According to r²SCAN on HSE06 geometries, a Ru interstitial in diamond cubic Si (Fd-3m) (charge 0, spin 1, about Td symmetry, nucleus: Ru with 10 Si at 2.43 to 2.74 Å, part of the defect and with the most spin) (remark: not checked against measurements) has a CQ(¹⁰¹Ru) of 0.00 MHz.